First-principles data

Within r2SCAN, KTiCd5 [P21/m] is found to have a density of 5.46 g/cm³, an energy above competing phases of 219 meV/atom, a cohesive energy of 1.45 eV/atom and a states at Fermi level of 0.44 per eV per atom.
Mn3AlB [Pm-3m] was studied in SCAN, where its density equals 5.18 g/cm³ and its states at Fermi level equals 0.44 per eV per atom.
tetragonal LuScCr4Si4 [P4/mmm] was studied in PBEsol, where its density equals 6.04 g/cm³, its energy above competing phases equals 146 meV/atom and its states at Fermi level equals 0.35 per eV per atom.
trigonal Hf12C7N4 [P3m1] was studied in r2SCAN, where its density equals 12.98 g/cm³, its cohesive energy equals 7.85 eV/atom and its states at Fermi level equals 0.19 per eV per atom.